Simulation summary

Sn2GeC [No. 25] by PBE+D3(BJ) → formation enthalpy 0.6 eV atom⁻¹